At the MACE-MPA-0 (machine-learned potential) level, LiSb3O4Br2 in Amm2 (+1% biaxial strain in the (100) plane) shows a strain energy per atom of 1.124 meV/atom and an avg. in-plane stress (+ = tension) of 0.948 GPa.